Calculated properties

Sn$_2$Co$_3$Y (P6/mmm, #191) was studied in r2SCAN, where its E$_{form}$ equals -0.04 eV/atom.
CuMnSe$_2$O$_8$ (C2/m, #12) was studied in r2SCAN+U, where its E$_{form}$ equals -0.98 eV/atom.
Sc4GeCAs (I4mm) was studied in r2SCAN, where its E$_{form}$ equals -1.00 eV/atom.
YRb$_2$CsCl$_6$ (P2$_1$/c, #14) was studied in r2SCAN+rVV10, where its E$_{form}$ equals -2.50 eV/atom.
Within r2SCAN+rVV10, CH$_6$Cl$_6$N$_3$Sb (P2$_1$/c, #14) is found to have an E$_{form}$ of -0.67 eV/atom.
Sn$_3$Ca$_7$O$_2$ (Cmmm, #65) was studied in r2SCAN, where its E$_{form}$ equals -1.54 eV/atom.
VNi$_3$Te$_4$ (P$\bar{4}$3m, #215) was studied in r2SCAN, where its E$_{form}$ equals -0.26 eV/atom.
Within r2SCAN, Ni$_4$Ti$_2$HfAs$_4$ (Pm, #6) is found to have an E$_{form}$ of -0.77 eV/atom.